Calculated properties

w-aluminum nitride, Hf–vacancy complex (Hf_Al–Va_N), charge +1, spin 1/2, about Cs symmetry, nucleus: Al with 4 N at 1.87 to 1.90 Å, 5.34 Å from the atom with the most spin, mean of 2 alike by DD-PBE0 on HSE06 geometries => quadrupole coupling eQVzz/h of ²⁷Al 1.83 MHz, net spin on the atom (in its Voronoi cell) 0.006 electrons